Simulation summary

orthorhombic MgTa2S4 in Pmma, no. 51 by HSE -> calculated E_g (direct) 1.32 eV
γ-In2Se3 in P61, no. 169 by r²SCAN -> calculated E_g (direct) 1.56 eV; vs experiment: band gap 1.81 eV (γ)